{"formula": "ZrHf2Lu(11-20) surface", "sg": "No. 187", "case": "8.1 Å slab", "xc": "DFT-PBE", "remark": "doubtful: it includes the strain energy of another functional's geometry", "surface energy per unit area [J m-2]": 1.6}
{"formula": "ordered GaSe0.5S0.5", "sg": "No. 160", "case": "2D slab, 2 layers thick", "xc": "rev-vdW-DF2", "remark": "doubtful", "ionization energy [eV]": 5.5}